DFT results

## Hg(NH2)F in Pmma
HSE06+D3 results
magnetic moment: 0.00 μB/atom

## ordered AuBr0.5Cl0.5 in Pmma
r2SCAN+rVV10 results
magnetic moment: 0.00 μB/atom

## PtAuSbTe3 in P3m1
r2SCAN meta-GGA results
phonon-limited resistivity at 300 K along the best direction: 27.95 μΩ cm
ratio of the highest to the lowest resistivity by direction: 1.05
phonon-limited resistivity at 77 K by Ziman's formula in r2SCAN: 5.98 μΩ cm
rise of the phonon-limited resistivity with temperature at 300 K in r2SCAN: 0.34 % per K
Drude lifetime of the electrons at 300 K in r2SCAN: 7.0 fs
plasma energy in r2SCAN: 4.96 eV

## LiTlMoO4 in R3
HSE06 hybrid DFT results
calculated band gap: 4.96 eV

## LiAlS2 in Pna21, window: 50 150
r2SCAN meta-GGA results
strongest infrared line between 50 and 150 cm⁻¹: 103 cm⁻¹
strength of the strongest infrared line between 50 and 150 cm⁻¹: 0 km/mol per formula unit
strength per volume of all the infrared lines between 50 and 150 cm⁻¹: 0.01 km/mol per Å³
share of the strongest infrared line between 50 and 150 cm⁻¹ in the strength of all: 0.0 %
highest vibration at Γ, without the longitudinal shift: 474 cm⁻¹

## LiCaGa in Pnma
GGA-PBEsol results
density: 2.94 g/cm³
states at Fermi level: 0.55 per eV per atom

## RbSbSeS in Cc
HSE06 hybrid DFT results
calculated least direct gap: 2.25 eV

## Sn(TeO3)2 in P21
r2SCAN, static, by perturbation theory results
powder's static d: 5.80 pm/V
static d for like polarisations in the best direction: 7.31 pm/V

## Na2PtTe2 in Immm
r2SCAN meta-GGA results
electronic permittivity: 8.14

## Mg3V2Al18 in Fd-3m
r2SCAN meta-GGA results
magnetic moment: 0.00 μB/atom

## CaPtH3 in Pm-3m
GGA-PBE results
magnetic moment: 0.00 μB/atom

## L10 TaIr
r2SCAN meta-GGA results
formation energy: -0.65 eV/atom